1. Ba1 Ga2 Si2(100) (Cmcm, orthorhombic), 8.5 Å thick film: DFT-PBEsol density of states within about 0.2 eV of the Fermi energy 0.310 states/eV per atom